Simulation summary

When a substitutional Pd impurity at the In site (PdIn) in bixbyite diindium trioxide (charge 0, spin 1/2, on the In site with 6 O at a mean 2.18 Å, about Ci symmetry, nucleus: In with 6 O at 2.14 to 2.24 Å, 3.35 Å from the atom with the most spin, mean of 2 alike, the lower in axial coupling's size of 2 such) is calculated with PBEsol on HSE06 geometries (remark: rough, as it's sensitive to the k-mesh; the isotropic part lacks core polarization), the ¹¹⁵In isotropic hyperfine constant is -37.8 MHz and the b(¹¹⁵In) (A∥ = a + 2b) is 1.17 MHz.
We ran hybrid DFT (HSE06) on the C–C complex (CP–CP) in zinc-blende indium monophosphide (charge +1, spin 1/2, about Cs symmetry, nucleus: In with 1 C at 2.35 Å, 2 P at 2.61 Å and 1 In at 3.08 Å, 3.75 Å from the atom with the most spin) (remark: this charge is never the stable one; the isotropic part lacks core polarization) and found that its ¹¹⁵In isotropic hyperfine constant is 866 MHz and its b(¹¹⁵In) (A∥ = a + 2b) is 29.7 MHz.
When the Mg–W complex (MgZn–WIn) in InGaZnO₄ (indium gallium zinc oxide) (P2/m) (Ga and Zn ordered in rows, charge +2, spin 1/2, on the In site with 6 O at a mean 2.19 Å, about C1 symmetry, nucleus: In with 6 O at 2.13 to 2.31 Å, 3.33 Å from the atom with the most spin) is calculated with DD-PBE0 on HSE06 geometries (remark: sensitive to the k-mesh; the isotropic part lacks core polarization), the ¹¹⁵In isotropic hyperfine constant is 38.3 MHz and the b(¹¹⁵In) (A∥ = a + 2b) is 0.63 MHz.